Q: What does PBEsol give for ScNi6Bi (space group P4/mmm)?
A: The volume is 12.8 Å³/atom.

Task: estimate the PBEsol result for NbMo2CrN2 (space group P4mm) (+1% biaxial strain in the (001) plane).
Answer: volume 11.8 Å³/atom